Compound & Case & Functional & Remark & Result \\
\hline
Ca,Nb-codoped polar orthorhombic Hf$_{0.5}$Zr$_{0.5}$O$_{2}$ (Pca2₁) with 6.25% Ca and 12.5% Nb on the cation sites & zero stress, one Hf$_{13}$Zr$_{13}$Nb$_{4}$Ca$_{2}$O$_{64}$ SQS supercell, coherent switching, oxygen moving across the cation planes, Pbcm pathway & r2SCAN meta-GGA & the same calculation in r2SCAN+rVV10 missed its lab check; real films switch at far lower fields & forward-switching intrinsic E$_{c}$, from the steepest gradient of the energy–polarization path 16.7 MV/cm; intrinsic coercive field from the maximum slope of the switching path, backward 19.8 MV/cm \\
the gas-phase ion-pair formation e⁻ + RuF3Cl → RuF3⁺ + Cl⁻ + e⁻ & - & r2SCAN-D4//ωB97X-D3(BJ) & not checked against measurements; a ground state's spin is unsure & thermochemical threshold at 0 K 9.69 eV \\